Simulation summary

Calculations on Au3AsSe4 in P-43m with SevenNet-0 (machine-learned potential) (remark: without LO-TO splitting) yield a highest optical phonon frequency at Γ of 140 cm-1. Calculations on cubic Cu3V in Pm-3m (on the lattice of VIr3) with SCAN yield a magnetization M of 0.85 μB/atom.